Simulation summary

Task: estimate the CCSD(T)//PBE0-D3(BJ) result for the gas-phase reaction SiH3(CF3) → SiH2(CF3) + H.
Answer: BDE at 298 K 389.8 kJ mol⁻¹

Q: What does ωB97M-V//PBE0-D3(BJ) give for the gas-phase reaction AlCl2(NCO) → AlCl2 + NCO (remark: not checked against measurements)?
A: The BDE at 298 K is 505.0 kJ mol⁻¹, the G(products) − G(reactants) at 298 K and 1 bar is 457 kJ mol⁻¹, the G(products) − G(reactants) at 500 K and 1 bar is 422 kJ mol⁻¹ and the G(products) − G(reactants) at 700 K and 1 bar is 388 kJ mol⁻¹.

Task: estimate the ωB97M(2)//PBE0-D3(BJ) result for the gas-phase reaction MgCp(SH) → MgCp + SH (remark: not checked against measurements).
Answer: BDE at 298 K 346.3 kJ mol⁻¹

Q: What does PBE0-D3(BJ) give for the gas-phase reaction ZnH(CF3) → ZnH + CF3 (remark: the same calculation in ωB97M-V missed its lab check)?
A: The BDE at 298 K is 287.3 kJ mol⁻¹ and the entropy of reaction at 298 K and 1 bar is 155 J/(mol K).

Q: What does PBE0-D3(BJ) give for the gas-phase reaction Cu(acac)(SMe2) → Cu(acac) + Me2S (acac: acetylacetonato) (remark: this method missed its lab check)?
A: The BDE at 298 K is 130.4 kJ mol⁻¹ and the entropy of reaction at 298 K and 1 bar is 150 J/(mol K).

Q: What does ωB97M(2)//PBE0-D3(BJ) give for the gas-phase reaction MgCp2(thf) → MgCp2 + THF (thf: tetrahydrofuran) (remark: not checked against measurements)?
A: The BDE at 298 K is 30.3 kJ mol⁻¹.

Q: What does r2SCAN-D4//PBE0-D3(BJ) give for the gas-phase reaction WF5(OMe) → WF5 + OMe (remark: not checked against measurements)?
A: The BDE at 298 K is 392.4 kJ mol⁻¹.

Task: estimate the PBE0-D3(BJ) result for the gas-phase reaction Ga(NH2) → Ga + NH2 (remark: not checked against measurements).
Answer: BDE at 298 K 350.0 kJ mol⁻¹ and entropy of reaction at 298 K and 1 bar 112 J/(mol K)

Task: estimate the PBE0-D3(BJ) result for the gas-phase reaction YCp3(NH3) → YCp3 + NH3 (remark: not checked against measurements).
Answer: BDE at 298 K 73.9 kJ mol⁻¹ and entropy of reaction at 298 K and 1 bar 137 J/(mol K)

Task: estimate the PBE0-D3(BJ) result for the gas-phase reaction SnH2F2 → SnH2F + F.
Answer: BDE at 298 K 478.9 kJ mol⁻¹ and entropy of reaction at 298 K and 1 bar 141 J/(mol K)

Q: What does ωB97M(2)//PBE0-D3(BJ) give for the gas-phase reaction GeMe2(NH2)2 → GeMe(NH2)2 + Me?
A: The BDE at 298 K is 333.7 kJ mol⁻¹.

Q: What does ωB97M(2)//PBE0-D3(BJ) give for the gas-phase reaction WHCl5 → WCl5 + H (remark: not checked against measurements; spin-orbit coupling is treated only roughly)?
A: The BDE at 298 K is 139.9 kJ mol⁻¹.